First-principles data

compound	symmetry	functional	formation energy from the elements [eV atom⁻¹]
Mg2PbZnTe4	Pm	hybrid DFT (HSE06)	-0.68